First-principles data

Q: What does rVV10 give for Zr4TeSe7 (space group P3m1, #156)?
A: The formation energy is -1.25 eV per atom.

Q: What does DFT-PBEsol give for In3GaAlN5 (space group R3m, #160)?
A: The formation energy is -0.31 eV per atom.

Task: estimate the DFT-r2SCAN result for RhInO4 (space group P21/c).
Answer: formation energy -1.10 eV per atom

Task: estimate the DFT (LDA) result for CsAlH4 (space group F-43m, #216).
Answer: formation energy -0.28 eV per atom
Measurements on CsAlH4 (phase not stated) find a formation enthalpy of -165 kJ/mol, or -0.285 eV/atom (298 K).

Q: What does BEEF-vdW give for BaCaNi2Ru2Ge4 (space group C222, #21)?
A: The formation energy is -0.45 eV per atom.

Q: What does AM05 give for CdSnZn2Te4 (space group C2/m) (remark: doubtful: it includes the strain energy of another functional's geometry)?
A: The formation energy is -0.22 eV per atom.

Task: estimate the DFT-r2SCAN result for ScZr2 (space group I4/mmm, #139).
Answer: formation energy 0.05 eV per atom

Q: What does DFT-HSE06 give for Zr3CN2 (space group P-3m1) (remark: doubtful: it includes the strain energy of another functional's geometry)?
A: The formation energy is -1.61 eV per atom.

Task: estimate the DFT-r2SCAN result for TaSn3Se8 (space group P2/m, #10) (remark: doubtful: it includes the strain energy of another functional's geometry).
Answer: formation energy -0.53 eV per atom

Q: What does DFT-r2SCAN give for TiNiAs (space group P6_3/mmc, #194) (remark: doubtful: it relaxed to a cell whose proportions differ from the given one's by over 8%)?
A: The formation energy is -0.68 eV per atom.

Task: estimate the mBEEF result for Hg4SnSe5 (space group I4/mmm, #139).
Answer: formation energy -0.05 eV per atom

Q: What does PET-MAD-S 1.6 (machine-learned potential) give for HgGaSbTe (space group R3m, #160)?
A: The formation energy is -0.22 eV per atom.

Task: estimate the mBEEF result for PdGa2 (space group I4/mcm, #140) (remark: doubtful: it includes the strain energy of another functional's geometry).
Answer: formation energy -0.47 eV per atom

Q: What does DFT-PBEsol give for Y2S (space group P4/nmm, #129)?
A: The formation energy is -1.42 eV per atom.

Q: What does rVV10 give for SiSe2 (space group P2_1/c, #14)?
A: The formation energy is -0.37 eV per atom.
Measurements on SiSe2 (phase not stated) find a formation enthalpy of -177.6 kJ/mol, or -0.6136 eV/atom (single crystal, 298.15 K, fluorine combustion calorimetry).

Q: What does DFT-PBEsol give for W2TaMo3 (space group P2/m, #10)?
A: The formation energy is -0.07 eV per atom.

Q: What does PET-OMat-S (machine-learned potential) give for HfZrAl (space group P6_3/mmc, #194)?
A: The formation energy is -0.31 eV per atom.

Q: What does PET-OMAD-S (machine-learned potential) give for BaPdZn3 (space group I4mm)?
A: The formation energy is -0.32 eV per atom.

Task: estimate the DFT-PBEsol result for HfFe4Pd (space group F-43m).
Answer: formation energy -0.24 eV per atom

Q: What does DFT (LDA) give for Zn5S2Se2Te (space group R3m)?
A: The formation energy is -0.66 eV per atom.

Q: What does DFT-r2SCAN give for Zn2SnTe3Se (space group Cm)?
A: The formation energy is -0.43 eV per atom.

Q: What does SCAN+rVV10 give for Ca2La2CuAgP4 (space group Cm, #8) (remark: doubtful: it includes the strain energy of another functional's geometry)?
A: The formation energy is -1.17 eV per atom.

Task: estimate the optB88-vdW result for Cs2Li2SSe (space group P4mm, #99).
Answer: formation energy -1.36 eV per atom

Q: What does vdW-DF2 give for Sn4N4At3Br (space group Fmm2, #42)?
A: The formation energy is 0.10 eV per atom.

Q: What does DFT-r2SCAN give for LaAlSn (space group P-6m2, #187)?
A: The formation energy is -0.68 eV per atom.

Task: estimate the DFT-r2SCAN result for Ca2SnSe4 (space group Pbam).
Answer: formation energy -1.46 eV per atom

Task: estimate the DFT-r2SCAN result for Na4H4TeS3 (space group Cm, #8).
Answer: formation energy -0.57 eV per atom

Task: estimate the PET-OMAD-S (machine-learned potential) result for In2AsSb (space group R-3m, #166).
Answer: formation energy -0.03 eV per atom

Q: What does DFT (LDA) give for ReWS3Se (space group P3m1)?
A: The formation energy is -0.66 eV per atom.

Q: What does vdW-DF3-opt2 give for InAl5N4As2 (space group R3)?
A: The formation energy is -0.78 eV per atom.

Task: estimate the BLYP result for LaCuAl3 (space group I4mm, #107).
Answer: formation energy -0.54 eV per atom

Q: What does RPA@r²SCAN give for Sc3Te2S2 (space group C2/m, #12) (remark: doubtful: it includes the strain energy of another functional's geometry)?
A: The formation energy is -1.78 eV per atom.